r2SCAN+rVV10 run on Ba₂ScNpSe₆ [P2₁/c, No. 14] finished: mean Ba Bader volume = 27.7 Å³, mean Sc Bader volume = 10.7 Å³, mean Np Bader volume = 19.1 Å³, mean Se Bader volume = 34.3 Å³